Relaxed structures from a DFT study of vanadium (V, which isn't a vacancy) on Zr's site in ZrO2 (P21/c)

They can include metastable forms and reference structures, such as a clean host or a free molecule. Learned potentials proposed many of the starting structures, and made any amorphous part.

A periodic cell (O96VZr47, charge +1), relaxed in HSE06:
144
Lattice="-4.2653 -10.3944 -5.2491 4.2653 -10.3944 5.2491 -11.1837 5.1972 5.2491" pbc="T T T"
Zr -3.357 -10.259 -3.74
O -4.918 -9.066 -2.824
O -4.483 -6.518 -2.494
O -4.495 -11.725 -2.42
O -7.736 -9.476 -1.867
O -2.573 -4.228 -1.871
O -2.594 -14.706 -1.829
O -2.605 -9.513 -1.846
Zr -6.056 -10.615 -1.511
Zr -6.054 -5.428 -1.512
Zr -3.793 -13.226 -1.068
Zr -8.954 -8.019 -1.099
Zr -3.79 -8.028 -1.124
O -2.107 -17.325 -0.797
O -7.259 -12.076 -0.772
O -2.088 -12.109 -0.775
O -12.416 -6.886 -0.767
O -7.251 -6.896 -0.781
O -2.109 -6.877 -0.787
O -0.207 -14.359 -0.114
O -5.37 -14.347 -0.107
O -10.513 -9.129 -0.124
O -5.355 -9.125 -0.144
O -0.238 -9.13 -0.13
O -0.244 -3.961 -0.112
O -10.539 -3.941 -0.121
O -5.354 -3.919 -0.148
O -10.066 -6.472 0.116
O -4.921 -6.449 0.13
O -4.924 -11.669 0.159
O -13.441 -3.52 0.748
O -3.003 -3.453 0.696
O -3.032 -13.905 0.805
O -8.175 -8.712 0.775
O -3.028 -8.698 0.776
O -8.189 -3.505 0.778
Zr -1.383 -17.963 1.114
Zr -6.5 -12.775 1.11
Zr -1.336 -12.775 1.1
Zr -11.629 -7.598 1.096
Zr -6.483 -7.572 1.105
Zr -1.34 -7.568 1.094
Zr -11.688 -2.397 1.076
Zr -6.501 -2.368 1.099
Zr -1.27 -2.394 1.178
Zr -4.264 -15.371 1.538
Zr 0.898 -15.384 1.518
Zr -9.393 -10.18 1.524
Zr -4.243 -10.173 1.526
Zr 0.887 -10.164 1.465
Zr -9.405 -4.982 1.521
Zr 0.923 -4.989 1.522
Zr -4.226 -4.95 1.504
Zr -4.243 0.205 1.528
O -2.555 -16.517 1.846
O -2.514 -11.284 1.839
O -7.697 -6.108 1.843
O -2.539 -6.082 1.828
O -7.704 -0.898 1.827
O -2.534 -0.92 1.832
O -7.699 -11.307 1.852
O -12.816 -6.112 1.857
O -5.82 -14.26 2.507
O -0.668 -14.253 2.513
O -10.962 -9.07 2.508
O -5.807 -9.061 2.502
O -0.58 -9.056 2.522
O -10.985 -3.863 2.49
O -5.804 -3.859 2.473
O -0.646 -3.858 2.523
O -5.815 1.334 2.5
O -5.368 -16.923 2.738
O -10.507 -11.715 2.743
O -0.165 -11.717 2.748
O -10.495 -6.537 2.75
O -10.538 -1.323 2.74
O -5.368 -1.325 2.734
O -5.36 -11.726 2.764
O -5.356 -6.517 2.762
O -0.229 -6.524 2.752
O -8.619 -14.679 3.38
O -3.488 -14.696 3.408
O -8.624 -9.486 3.413
O -3.463 -9.476 3.399
O 1.816 -9.516 3.385
O -8.641 -4.292 3.395
O -3.453 -4.249 3.359
O -8.643 0.917 3.398
Zr -6.941 -15.827 3.723
Zr -12.072 -10.629 3.718
Zr -6.942 -10.632 3.737
Zr -1.781 -10.614 3.727
Zr -12.078 -5.423 3.716
Zr -6.939 -5.417 3.72
Zr -1.795 -5.414 3.724
Zr -12.079 -0.215 3.726
Zr -6.952 -0.2 3.715
Zr -9.878 -13.271 4.094
Zr 0.422 -13.228 4.124
Zr -9.826 -8.02 4.148
Zr -9.844 -2.808 4.129
Zr -4.695 -2.811 4.137
Zr -4.7 -13.216 4.156
Zr -4.699 -8.02 4.154
Zr 0.431 -7.977 4.174
Zr -9.875 2.416 4.187
O -8.168 -12.119 4.449
O 2.349 -11.846 4.389
O -8.147 -1.691 4.441
O -2.98 -12.091 4.458
O -8.146 -6.87 4.497
O -2.998 -6.874 4.473
O -11.459 -14.67 4.878
O -6.271 -9.129 5.137
O -1.113 -9.136 5.123
O -6.256 -3.935 5.086
O -10.987 -11.738 5.371
O -5.837 -11.673 5.379
O -0.63 -11.667 5.354
O -10.946 -6.461 5.371
O -5.815 -6.479 5.422
O -0.639 -6.49 5.364
O -10.954 -1.278 5.371
O -5.806 -1.262 5.36
O -10.81 3.706 5.605
O -3.924 -8.714 6.016
O 1.225 -8.725 5.994
O -9.091 -3.494 6.015
O -3.924 -3.525 6.006
O -9.029 1.629 6.018
O -9.084 -8.671 6.053
Zr -7.371 -2.372 6.325
Zr -7.381 -7.564 6.382
Zr -2.245 -7.584 6.355
Zr -5.145 -10.169 6.782
Zr -5.157 -4.964 6.778
O -8.601 -11.3 7.082
O -3.468 -6.139 7.114
O -8.548 -6.004 7.112
O -8.586 -0.927 7.101
O -6.689 -3.817 7.675
O -6.696 -9.019 7.762
O -6.412 -6.42 8.132
V -8.01 -5.388 8.869

A periodic cell (O96VZr47, net moment 1 μB), relaxed in HSE06:
144
Lattice="-4.2653 -10.3944 -5.2491 4.2653 -10.3944 5.2491 -11.1837 5.1972 5.2491" pbc="T T T"
Zr -3.365 -10.176 -3.727
O -4.934 -9.057 -2.759
O -4.49 -11.723 -2.505
O -4.473 -6.527 -2.51
O -7.783 -9.481 -1.852
O -2.595 -9.479 -1.853
O -2.594 -14.677 -1.85
O -2.6 -4.293 -1.843
Zr -6.077 -10.609 -1.55
Zr -6.049 -5.411 -1.529
Zr -3.806 -13.216 -1.091
Zr -8.974 -7.983 -1.132
Zr -3.809 -8.013 -1.106
O -2.128 -17.267 -0.775
O -7.26 -12.099 -0.791
O -2.109 -12.085 -0.783
O -12.394 -6.889 -0.794
O -7.235 -6.895 -0.784
O -2.105 -6.884 -0.779
O -0.217 -19.522 -0.142
O -5.373 -14.344 -0.118
O -0.222 -14.333 -0.124
O -10.528 -9.125 -0.134
O -5.379 -9.13 -0.136
O -0.221 -9.127 -0.121
O -10.511 -3.945 -0.119
O -5.376 -3.926 -0.12
O -0.228 -3.93 -0.12
O -4.932 -11.666 0.117
O -4.91 -6.459 0.123
O -10.082 -6.468 0.17
O -3.05 -13.904 0.781
O -8.197 -8.693 0.78
O -3.042 -8.703 0.773
O -13.324 -3.525 0.754
O -8.19 -3.495 0.789
O -3.044 -3.505 0.79
Zr -1.342 -17.964 1.088
Zr -6.484 -12.779 1.099
Zr -1.356 -12.781 1.101
Zr -11.645 -7.578 1.11
Zr -6.496 -7.579 1.083
Zr -1.347 -7.574 1.102
Zr -11.638 -2.379 1.099
Zr -6.484 -2.37 1.096
Zr -1.359 -2.36 1.109
Zr -4.279 -15.416 1.541
Zr 0.9 -15.377 1.522
Zr -9.391 -10.167 1.513
Zr -4.25 -10.181 1.509
Zr 0.897 -10.168 1.527
Zr -9.391 -4.972 1.539
Zr -4.244 -4.981 1.528
Zr 0.894 -4.967 1.53
Zr -4.314 0.289 1.513
O -2.541 -16.493 1.84
O -7.699 -11.311 1.836
O -2.55 -11.297 1.833
O -12.849 -6.103 1.847
O -7.688 -6.091 1.842
O -7.699 -0.895 1.834
O -2.569 -0.885 1.83
O -2.557 -6.121 1.872
O -5.857 1.451 2.445
O -0.66 -14.256 2.5
O -5.828 -14.248 2.504
O -10.96 -9.062 2.499
O -5.831 -9.071 2.492
O -0.672 -9.053 2.496
O -10.961 -3.853 2.506
O -5.808 -3.853 2.506
O -0.681 -3.864 2.513
O -10.515 -11.74 2.743
O -5.361 -11.727 2.742
O -0.216 -11.724 2.749
O -5.362 -6.54 2.747
O -10.504 -1.32 2.746
O -5.373 -1.305 2.742
O -10.515 -6.527 2.767
O -0.218 -6.518 2.773
O -5.255 -16.793 2.89
O -8.603 -14.736 3.347
O -3.458 -14.656 3.401
O -8.632 -9.5 3.41
O -3.499 -9.494 3.39
O 1.659 -9.484 3.409
O -8.628 -4.292 3.418
O -3.494 -4.321 3.427
O -8.646 0.908 3.396
Zr -12.084 -10.624 3.723
Zr -6.934 -10.626 3.716
Zr -1.784 -10.607 3.725
Zr -12.082 -5.416 3.731
Zr -6.93 -5.42 3.721
Zr -1.776 -5.418 3.748
Zr -12.083 -0.212 3.727
Zr -6.928 -0.182 3.705
Zr -6.869 -15.825 3.759
Zr -9.819 -13.239 4.128
Zr -4.676 -13.212 4.144
Zr 0.454 -13.208 4.149
Zr -4.717 -8.041 4.122
Zr -4.693 -2.812 4.143
Zr -9.841 -8.018 4.152
Zr 0.421 -8.013 4.176
Zr -9.833 -2.807 4.155
Zr -9.84 2.388 4.152
O -8.128 -12.114 4.45
O -2.994 -12.077 4.47
O 2.162 -12.093 4.46
O -2.984 -6.951 4.495
O -8.122 -6.902 4.462
O -8.13 -1.677 4.46
O -6.233 -9.135 5.13
O -1.141 -9.131 5.104
O -6.254 -3.94 5.132
O -10.946 -11.671 5.36
O -5.811 -11.661 5.373
O -0.66 -11.651 5.37
O -10.956 -6.465 5.378
O -5.783 -6.471 5.373
O -0.752 -6.516 5.431
O -10.957 -1.264 5.381
O -5.795 -1.266 5.367
O -10.96 3.935 5.369
O -9.07 -8.701 6.033
O -3.86 -8.704 6.004
O 1.225 -8.699 6.022
O -9.071 -3.495 6.031
O -3.907 -3.548 6.018
O -9.079 1.696 6.026
V -2.425 -7.535 6.204
Zr -7.376 -2.362 6.34
Zr -7.376 -7.576 6.352
Zr -5.123 -10.178 6.778
Zr -5.147 -4.976 6.755
O -3.3 -6.256 7.016
O -8.578 -11.304 7.085
O -8.574 -6.094 7.085
O -8.583 -0.898 7.089
O -6.703 -9.055 7.747
O -6.679 -3.875 7.729
O -6.232 -6.526 7.987
Zr -7.83 -5.414 8.972

A periodic cell (O96VZr47, charge -1, net moment 2 μB), relaxed in HSE06:
144
Lattice="-4.2653 -10.3944 -5.2491 4.2653 -10.3944 5.2491 -11.1837 5.1972 5.2491" pbc="T T T"
Zr -3.388 -10.183 -3.756
O -4.941 -9.063 -2.741
O -4.48 -11.719 -2.511
O -4.472 -6.536 -2.504
O -2.603 -14.689 -1.839
O -7.757 -9.494 -1.829
O -2.607 -9.494 -1.844
O -2.604 -4.309 -1.837
Zr -6.051 -10.614 -1.526
Zr -6.034 -5.407 -1.529
Zr -3.812 -13.21 -1.11
Zr -8.956 -8.012 -1.098
Zr -3.801 -8.02 -1.102
O -2.099 -17.286 -0.788
O -7.257 -12.094 -0.784
O -2.102 -12.091 -0.791
O -12.393 -6.901 -0.796
O -7.248 -6.889 -0.787
O -2.096 -6.903 -0.788
O -0.244 -19.541 -0.118
O -5.378 -14.323 -0.129
O -0.228 -14.326 -0.127
O -10.525 -9.13 -0.123
O -5.377 -9.127 -0.12
O -0.227 -9.126 -0.124
O -10.524 -3.934 -0.126
O -5.369 -3.925 -0.122
O -0.229 -3.934 -0.129
O -4.924 -11.657 0.119
O -10.068 -6.461 0.122
O -4.916 -6.457 0.122
O -3.046 -13.888 0.78
O -8.196 -8.691 0.789
O -3.044 -8.697 0.79
O -13.349 -3.506 0.781
O -8.193 -3.501 0.784
O -3.037 -3.487 0.785
Zr -1.331 -17.991 1.089
Zr -6.499 -12.779 1.099
Zr -1.339 -12.77 1.099
Zr -11.65 -7.573 1.096
Zr -6.488 -7.572 1.097
Zr -1.331 -7.582 1.099
Zr -11.653 -2.379 1.087
Zr -6.485 -2.38 1.097
Zr -1.336 -2.337 1.056
Zr -4.238 -15.375 1.519
Zr 0.899 -15.372 1.523
Zr -9.403 -10.173 1.526
Zr -4.254 -10.174 1.527
Zr -9.402 -4.976 1.525
Zr -4.241 -4.966 1.518
Zr 0.898 -4.966 1.52
Zr -4.252 0.223 1.527
Zr 0.933 -10.183 1.562
O -2.532 -16.484 1.834
O -7.694 -11.288 1.836
O -2.551 -11.296 1.838
O -12.84 -6.088 1.828
O -7.699 -6.101 1.845
O -2.538 -6.093 1.829
O -7.697 -0.898 1.835
O -2.555 -0.892 1.851
O -5.812 -14.258 2.498
O -0.663 -14.255 2.494
O -10.969 -9.057 2.501
O -5.821 -9.057 2.503
O -0.658 -9.067 2.504
O -10.968 -3.861 2.498
O -5.818 -3.863 2.504
O -0.665 -3.856 2.496
O -5.821 1.339 2.501
O -5.357 -16.924 2.744
O -10.516 -11.729 2.748
O -5.368 -11.729 2.748
O -0.224 -11.726 2.749
O -5.364 -6.529 2.745
O -0.209 -6.539 2.743
O -10.514 -1.332 2.745
O -5.369 -1.333 2.75
O -10.514 -6.527 2.75
O -8.629 -14.689 3.409
O -3.481 -14.689 3.41
O -8.639 -9.488 3.414
O -3.49 -9.495 3.411
O 1.692 -9.509 3.429
O -8.636 -4.294 3.407
O -3.487 -4.298 3.409
O -8.647 0.906 3.411
Zr -6.934 -15.813 3.716
Zr -12.082 -10.614 3.722
Zr -6.945 -10.622 3.732
Zr -1.783 -10.614 3.725
Zr -12.089 -5.41 3.722
Zr -6.933 -5.418 3.726
Zr -1.774 -5.418 3.716
Zr -12.08 -0.22 3.724
Zr -6.948 -0.215 3.724
Zr -4.691 -13.214 4.148
Zr 0.49 -8.045 4.14
Zr -9.873 2.421 4.142
Zr -9.884 -13.253 4.15
Zr 0.51 -13.178 4.151
Zr -9.842 -8.008 4.158
Zr -4.697 -8.016 4.153
Zr -9.843 -2.819 4.151
Zr -4.693 -2.821 4.156
O -8.148 -12.098 4.459
O -2.991 -12.091 4.463
O 2.176 -12.069 4.459
O -8.148 -6.876 4.485
O -2.987 -6.897 4.454
O -8.138 -1.7 4.463
O -6.262 -9.134 5.13
O -1.112 -9.13 5.123
O -6.267 -3.935 5.131
O -10.954 -11.66 5.369
O -5.808 -11.663 5.371
O -0.661 -11.653 5.375
O -10.953 -6.462 5.38
O -5.807 -6.464 5.37
O -0.656 -6.455 5.368
O -10.952 -1.263 5.37
O -5.809 -1.265 5.376
O -10.931 3.925 5.356
O -9.085 -8.69 6.043
O -3.928 -8.694 6.033
O -9.078 -3.5 6.034
O -3.937 -3.496 6.04
O -9.084 1.708 6.036
O 1.204 -8.677 6.051
Zr -2.221 -7.569 6.341
Zr -7.381 -7.554 6.38
Zr -7.375 -2.384 6.361
Zr -5.136 -10.168 6.779
Zr -5.162 -4.986 6.798
O -8.578 -11.293 7.084
O -8.576 -6.109 7.143
O -3.428 -6.095 7.083
O -8.579 -0.896 7.085
O -6.71 -9.053 7.754
O -6.716 -3.863 7.76
O -6.245 -6.509 7.989
V -7.824 -5.409 8.906

A periodic cell (O96VZr47, charge +1), relaxed in DD-r2SCAN (20.6% exact exchange):
144
Lattice="-4.2734 -10.3983 -5.2344 4.2734 -10.3983 5.2344 -11.1317 5.1992 5.2344" pbc="T T T"
Zr -3.369 -10.264 -3.728
O -4.927 -9.067 -2.803
O -4.472 -6.521 -2.493
O -4.486 -11.729 -2.422
O -2.614 -14.734 -1.802
O -7.74 -9.501 -1.84
O -2.624 -9.535 -1.82
O -2.586 -4.246 -1.849
Zr -6.045 -10.613 -1.505
Zr -6.042 -5.423 -1.509
Zr -3.792 -13.224 -1.064
Zr -8.936 -8.015 -1.095
Zr -3.789 -8.023 -1.117
O -2.086 -17.356 -0.815
O -7.229 -12.101 -0.784
O -2.072 -12.135 -0.792
O -12.368 -6.911 -0.784
O -7.217 -6.919 -0.798
O -2.093 -6.899 -0.802
O -0.296 -19.862 -0.347
O -5.366 -14.353 -0.1
O -0.218 -14.362 -0.107
O -10.493 -9.134 -0.118
O -5.351 -9.13 -0.133
O -0.248 -9.133 -0.123
O -0.252 -3.959 -0.106
O -10.519 -3.942 -0.114
O -5.346 -3.919 -0.139
O -10.032 -6.47 0.111
O -4.9 -6.448 0.123
O -4.905 -11.671 0.152
O -3.004 -3.437 0.71
O -3.039 -13.885 0.823
O -8.168 -8.692 0.794
O -3.036 -8.677 0.795
O -13.419 -3.497 0.768
O -8.181 -3.484 0.795
Zr -1.37 -17.979 1.107
Zr -6.48 -12.785 1.108
Zr -1.329 -12.784 1.097
Zr -11.594 -7.603 1.094
Zr -6.461 -7.579 1.102
Zr -1.333 -7.575 1.092
Zr -11.652 -2.402 1.074
Zr -6.478 -2.374 1.097
Zr -1.265 -2.393 1.171
Zr -4.247 -15.382 1.534
Zr 0.898 -15.392 1.514
Zr -9.365 -10.188 1.52
Zr -4.229 -10.181 1.524
Zr 0.886 -10.173 1.461
Zr -9.376 -4.988 1.518
Zr -4.212 -4.956 1.502
Zr 0.92 -4.994 1.519
Zr -4.229 0.201 1.526
O -2.523 -16.503 1.82
O -7.656 -11.288 1.829
O -2.485 -11.264 1.815
O -12.761 -6.089 1.831
O -7.655 -6.088 1.82
O -2.51 -6.061 1.805
O -7.661 -0.876 1.804
O -2.51 -0.901 1.815
O -5.802 -14.264 2.507
O -0.664 -14.254 2.513
O -10.932 -9.072 2.507
O -5.792 -9.062 2.503
O -0.577 -9.058 2.521
O -10.954 -3.862 2.49
O -5.789 -3.858 2.477
O -0.644 -3.854 2.521
O -5.798 1.338 2.499
O -5.337 -16.93 2.725
O -10.463 -11.727 2.729
O -0.147 -11.721 2.736
O -10.452 -6.541 2.736
O -5.324 -6.52 2.748
O -0.212 -6.528 2.74
O -10.492 -1.325 2.728
O -5.338 -1.328 2.723
O -5.329 -11.732 2.751
O -8.603 -14.705 3.393
O -3.481 -14.723 3.418
O -8.607 -9.511 3.424
O -3.459 -9.5 3.41
O 1.811 -9.535 3.393
O -8.623 -4.315 3.407
O -3.449 -4.27 3.369
O -8.624 0.894 3.409
Zr -6.907 -15.825 3.714
Zr -12.025 -10.627 3.707
Zr -6.91 -10.629 3.727
Zr -1.762 -10.612 3.717
Zr -12.033 -5.418 3.705
Zr -6.905 -5.412 3.711
Zr -1.775 -5.409 3.714
Zr -12.03 -0.208 3.717
Zr -6.918 -0.197 3.707
Zr -9.84 -13.269 4.088
Zr -4.673 -13.215 4.144
Zr 0.439 -13.223 4.115
Zr -9.787 -8.016 4.137
Zr -4.674 -8.016 4.144
Zr -9.804 -2.803 4.118
Zr -4.67 -2.807 4.13
Zr 0.444 -7.974 4.161
Zr -9.832 2.421 4.173
O -8.116 -12.143 4.419
O -2.94 -12.117 4.426
O 2.364 -11.863 4.361
O -2.959 -6.897 4.442
O -8.092 -1.715 4.412
O -8.094 -6.892 4.469
O -6.245 -9.133 5.13
O -1.099 -9.139 5.114
O -6.23 -3.938 5.087
O -10.929 -11.733 5.35
O -0.603 -11.666 5.335
O -10.89 -6.459 5.349
O -0.611 -6.488 5.344
O -5.765 -1.261 5.342
O -5.795 -11.675 5.358
O -5.773 -6.479 5.401
O -10.898 -1.273 5.351
O -10.76 3.722 5.572
O -3.909 -8.695 6.019
O 1.227 -8.708 5.996
O -9.062 -3.473 6.019
O -3.912 -3.504 6.014
O -8.998 1.653 6.021
O -9.056 -8.648 6.056
Zr -2.215 -7.59 6.338
Zr -7.33 -2.38 6.312
Zr -7.338 -7.571 6.365
Zr -5.108 -10.178 6.762
Zr -5.126 -4.973 6.767
O -8.533 -11.279 7.043
O -3.419 -6.118 7.077
O -8.482 -5.984 7.08
O -8.521 -0.904 7.062
O -6.656 -9.02 7.745
O -6.668 -3.828 7.675
O -6.354 -6.423 8.104
V -7.95 -5.381 8.846

A periodic cell (O96VZr47, net moment 1 μB), relaxed in DD-r2SCAN (20.6% exact exchange):
144
Lattice="-4.2734 -10.3983 -5.2344 4.2734 -10.3983 5.2344 -11.1317 5.1992 5.2344" pbc="T T T"
Zr -3.373 -10.183 -3.714
O -4.941 -9.06 -2.74
O -4.481 -11.729 -2.501
O -4.47 -6.534 -2.505
O -2.616 -14.709 -1.818
O -7.79 -9.516 -1.824
O -2.614 -9.507 -1.824
O -2.617 -4.316 -1.821
Zr -6.063 -10.609 -1.54
Zr -6.044 -5.416 -1.522
Zr -3.805 -13.214 -1.089
Zr -8.965 -7.998 -1.13
Zr -3.807 -8.012 -1.099
O -2.114 -17.297 -0.788
O -7.225 -12.123 -0.803
O -2.09 -12.114 -0.799
O -12.357 -6.917 -0.804
O -7.219 -6.927 -0.809
O -2.093 -6.906 -0.79
O -0.229 -19.53 -0.13
O -5.365 -14.353 -0.111
O -0.232 -14.339 -0.114
O -10.511 -9.132 -0.119
O -5.376 -9.137 -0.125
O -0.233 -9.133 -0.113
O -10.498 -3.947 -0.117
O -5.374 -3.934 -0.115
O -0.239 -3.935 -0.112
O -4.91 -11.665 0.115
O -10.04 -6.467 0.131
O -4.903 -6.463 0.117
O -3.06 -13.884 0.806
O -8.192 -8.678 0.798
O -3.052 -8.683 0.795
O -13.307 -3.496 0.779
O -8.187 -3.473 0.808
O -3.051 -3.491 0.803
Zr -1.336 -17.979 1.088
Zr -6.463 -12.785 1.099
Zr -1.348 -12.788 1.1
Zr -11.606 -7.586 1.102
Zr -6.48 -7.591 1.085
Zr -1.339 -7.583 1.102
Zr -11.599 -2.385 1.093
Zr -6.464 -2.384 1.093
Zr -1.352 -2.37 1.105
Zr -4.263 -15.422 1.53
Zr 0.899 -15.387 1.52
Zr -9.362 -10.18 1.518
Zr -4.237 -10.186 1.514
Zr 0.896 -10.178 1.524
Zr -9.367 -4.982 1.526
Zr -4.235 -4.989 1.524
Zr 0.894 -4.978 1.53
Zr -4.295 0.27 1.51
O -2.519 -16.478 1.814
O -7.649 -11.285 1.819
O -2.521 -11.273 1.814
O -12.789 -6.081 1.821
O -7.645 -6.072 1.814
O -7.654 -0.876 1.809
O -2.542 -0.87 1.81
O -2.54 -6.112 1.858
O -5.807 -14.259 2.501
O -0.664 -14.261 2.502
O -10.928 -9.063 2.503
O -5.807 -9.066 2.5
O -0.672 -9.057 2.501
O -10.931 -3.853 2.504
O -5.797 -3.86 2.502
O -0.678 -3.862 2.511
O -5.854 1.409 2.462
O -10.468 -11.743 2.732
O -5.329 -11.734 2.735
O -0.2 -11.732 2.735
O -10.467 -6.533 2.741
O -5.329 -6.544 2.741
O -10.453 -1.32 2.73
O -5.342 -1.32 2.73
O -5.302 -16.891 2.77
O -0.207 -6.524 2.761
O -8.59 -14.75 3.374
O -3.484 -14.719 3.422
O -8.605 -9.521 3.425
O -3.487 -9.511 3.419
O 1.648 -9.51 3.42
O -8.614 -4.322 3.426
O -3.489 -4.33 3.429
O -8.629 0.878 3.418
Zr -6.863 -15.836 3.719
Zr -12.037 -10.622 3.716
Zr -6.889 -10.614 3.713
Zr -1.765 -10.606 3.722
Zr -12.033 -5.413 3.718
Zr -6.899 -5.417 3.713
Zr -1.769 -5.416 3.741
Zr -12.034 -0.21 3.715
Zr -6.892 -0.185 3.701
Zr -9.782 -13.231 4.122
Zr -4.66 -13.217 4.136
Zr 0.465 -13.211 4.137
Zr -9.8 -8.016 4.142
Zr -4.657 -8.011 4.132
Zr -9.791 -2.807 4.142
Zr -4.668 -2.807 4.132
Zr -9.805 2.391 4.145
Zr 0.432 -8.016 4.167
O -8.071 -12.131 4.421
O -2.951 -12.117 4.432
O 2.186 -12.12 4.429
O -8.069 -6.93 4.432
O -8.074 -1.712 4.429
O -2.959 -6.921 4.512
O -6.159 -9.13 5.139
O -1.124 -9.131 5.111
O -6.224 -3.944 5.121
O -10.893 -11.671 5.342
O -0.633 -11.656 5.349
O -5.754 -1.262 5.349
O -5.763 -11.658 5.355
O -10.897 -6.466 5.354
O -5.75 -6.471 5.357
O -0.73 -6.52 5.407
O -10.901 -1.264 5.36
O -10.904 3.939 5.351
O -9.035 -8.688 6.034
O 1.226 -8.683 6.03
O -9.041 -3.478 6.034
O -3.897 -3.504 6.026
O -9.05 1.72 6.038
O -3.769 -8.659 6.054
V -2.332 -7.531 6.248
Zr -7.33 -7.581 6.338
Zr -7.328 -2.377 6.327
Zr -5.088 -4.991 6.737
Zr -5.074 -10.184 6.769
O -3.287 -6.167 6.99
O -8.511 -6.076 7.048
O -8.514 -11.288 7.051
O -8.517 -0.88 7.053
O -6.661 -9.057 7.733
O -6.643 -3.873 7.721
O -6.183 -6.533 7.964
Zr -7.77 -5.409 8.947

A periodic cell (O96VZr47, charge -1, net moment 2 μB), relaxed in DD-r2SCAN (20.6% exact exchange):
144
Lattice="-4.2734 -10.3983 -5.2344 4.2734 -10.3983 5.2344 -11.1317 5.1992 5.2344" pbc="T T T"
Zr -3.395 -10.193 -3.744
O -4.946 -9.066 -2.726
O -4.471 -11.727 -2.509
O -4.463 -6.543 -2.501
O -2.622 -14.72 -1.811
O -7.761 -9.522 -1.802
O -2.626 -9.524 -1.815
O -2.622 -4.335 -1.809
Zr -6.039 -10.615 -1.52
Zr -6.023 -5.406 -1.523
Zr -3.808 -13.211 -1.105
Zr -8.937 -8.011 -1.093
Zr -3.798 -8.019 -1.098
O -2.081 -17.316 -0.803
O -7.223 -12.123 -0.799
O -2.083 -12.122 -0.808
O -12.345 -6.929 -0.811
O -7.215 -6.917 -0.803
O -2.077 -6.93 -0.805
O -0.253 -19.553 -0.113
O -5.371 -14.332 -0.12
O -0.237 -14.335 -0.118
O -10.504 -9.137 -0.114
O -5.371 -9.134 -0.111
O -0.235 -9.133 -0.115
O -10.504 -3.939 -0.117
O -5.363 -3.93 -0.113
O -0.237 -3.939 -0.12
O -4.904 -11.661 0.115
O -10.033 -6.462 0.118
O -4.896 -6.46 0.117
O -3.053 -13.871 0.8
O -8.187 -8.673 0.808
O -3.051 -8.677 0.81
O -13.328 -3.483 0.803
O -8.185 -3.481 0.804
O -3.043 -3.467 0.804
Zr -1.324 -18.004 1.087
Zr -6.476 -12.79 1.098
Zr -1.331 -12.781 1.098
Zr -11.612 -7.582 1.095
Zr -6.466 -7.581 1.096
Zr -1.323 -7.592 1.098
Zr -11.615 -2.386 1.087
Zr -6.463 -2.388 1.095
Zr -1.328 -2.344 1.055
Zr -4.222 -15.388 1.517
Zr 0.899 -15.384 1.521
Zr -9.373 -10.184 1.524
Zr -4.239 -10.184 1.525
Zr -9.372 -4.984 1.523
Zr -4.225 -4.975 1.516
Zr 0.898 -4.975 1.518
Zr -4.237 0.216 1.524
Zr 0.935 -10.193 1.561
O -2.502 -16.469 1.81
O -7.65 -11.27 1.813
O -2.522 -11.277 1.814
O -12.781 -6.068 1.804
O -7.654 -6.082 1.821
O -2.508 -6.074 1.805
O -7.652 -0.876 1.811
O -2.526 -0.873 1.83
O -5.795 -14.264 2.499
O -0.66 -14.26 2.496
O -10.937 -9.06 2.502
O -5.804 -9.06 2.505
O -0.656 -9.07 2.506
O -10.937 -3.862 2.5
O -5.801 -3.864 2.505
O -0.663 -3.857 2.496
O -5.803 1.34 2.503
O -5.325 -16.934 2.732
O -10.469 -11.737 2.736
O -5.336 -11.737 2.736
O -0.207 -11.733 2.737
O -10.467 -6.533 2.738
O -5.332 -6.535 2.733
O -0.192 -6.545 2.73
O -10.467 -1.337 2.733
O -5.337 -1.338 2.738
O -8.608 -14.718 3.422
O -3.477 -14.72 3.422
O -8.62 -9.516 3.426
O -3.486 -9.523 3.424
O 1.685 -9.532 3.439
O -8.616 -4.32 3.419
O -3.481 -4.324 3.421
O -8.627 0.881 3.424
Zr -6.9 -15.815 3.708
Zr -12.034 -10.615 3.714
Zr -6.911 -10.622 3.723
Zr -1.764 -10.614 3.717
Zr -12.04 -5.408 3.714
Zr -6.898 -5.416 3.718
Zr -1.754 -5.417 3.707
Zr -12.031 -0.216 3.716
Zr -6.913 -0.212 3.716
Zr -9.842 -13.253 4.14
Zr -4.665 -13.216 4.138
Zr 0.522 -13.18 4.141
Zr -9.801 -8.007 4.148
Zr -4.671 -8.015 4.144
Zr 0.502 -8.045 4.131
Zr -9.802 -2.817 4.141
Zr -4.667 -2.819 4.147
Zr -9.829 2.424 4.132
O -8.093 -12.127 4.429
O -2.95 -12.121 4.432
O 2.201 -12.094 4.429
O -2.946 -6.923 4.424
O -8.082 -1.726 4.432
O -8.092 -6.904 4.454
O -6.234 -9.14 5.124
O -1.098 -9.137 5.117
O -6.238 -3.94 5.124
O -0.628 -6.457 5.348
O -10.877 3.93 5.336
O -10.897 -11.664 5.35
O -5.765 -11.666 5.352
O -0.633 -11.657 5.356
O -10.895 -6.463 5.361
O -5.764 -6.466 5.352
O -10.894 -1.263 5.351
O -5.765 -1.265 5.357
O -9.054 -8.672 6.048
O -3.912 -8.675 6.038
O -9.047 -3.48 6.039
O -3.921 -3.476 6.045
O -9.053 1.731 6.042
O 1.206 -8.66 6.056
Zr -2.19 -7.578 6.325
Zr -7.33 -2.393 6.345
Zr -7.335 -7.564 6.364
Zr -5.098 -10.179 6.761
Zr -5.124 -4.994 6.782
O -8.51 -11.274 7.046
O -3.376 -6.076 7.046
O -8.512 -0.874 7.047
O -8.508 -6.09 7.105
O -6.669 -9.056 7.74
O -6.675 -3.866 7.747
O -6.192 -6.515 7.966
V -7.763 -5.409 8.886
